We ran r2SCAN+U on a (101̄1) slab of rhombohedral VTiO₃ in R3̄, No. 148 (outermost layer O, subsurface V) and found that its Δz of surface O (positive away from the slab center) is -0.01 Å.

When a (010) slab of alpha-FeP₄ (outermost layer a half layer of Fe, subsurface 2 P, 2 P and Fe) is calculated with DFT-r2SCAN, the Δz of surface Fe (positive away from the slab center) is -1.11 Å.

We ran DFT-r2SCAN on a (100) slab of orthorhombic TcP₃ in Pnma, No. 62 (outermost layer P, subsurface Tc) and found that its Δz of surface P (positive away from the slab center) is -0.02 Å.

When a (101) slab of L10 NiCo (outermost layer NiCo, subsurface NiCo) is calculated with DFT-r2SCAN, the Δz of surface Co (positive away from the slab center) is -0.06 Å and the Δz of surface Ni (positive away from the slab center) is -0.03 Å.

When a (112̄0) slab of hexagonal PbHgYb in P6₃/mmc, No. 194 (outermost layer PbHgYb, subsurface PbHgYb) is calculated with DFT-r2SCAN, the Δz of surface Yb (positive away from the slab center) is -0.17 Å, the Δz of surface Hg (positive away from the slab center) is 0.40 Å and the Δz of surface Pb (positive away from the slab center) is 0.16 Å.

When a (001) slab of monoclinic Zr₂Hf₂C₃ in C2/m, No. 12 (outermost layer Zr, subsurface C) is calculated with DFT-r2SCAN, the Δz of surface Zr (positive away from the slab center) is -0.13 Å.

We ran DFT-r2SCAN on a (110) slab of cubic BiAuPd₂ in Fm3̄m, No. 225 (outermost layer BiAuPd2, subsurface BiAuPd2) and found that its Δz of surface Pd (positive away from the slab center) is -0.20 Å, its Δz of surface Au (positive away from the slab center) is -0.03 Å and its Δz of surface Bi (positive away from the slab center) is 0.18 Å.

When a (001) slab of tetragonal Co₂GdSi₂ in I4/mmm, No. 139 (outermost layer a half layer of Gd, subsurface Si) is calculated with DFT-r2SCAN, the Δz of surface Gd (positive away from the slab center) is -0.29 Å.